r2SCAN gives In3Na5O4 [Pmm2] (+1% uniaxial deformation along [010]) an atomic volume of 18 Å3/atom.
MS2 gives monoclinic Cr3Se4 a magnetization M of 1.4 μ_B/atom.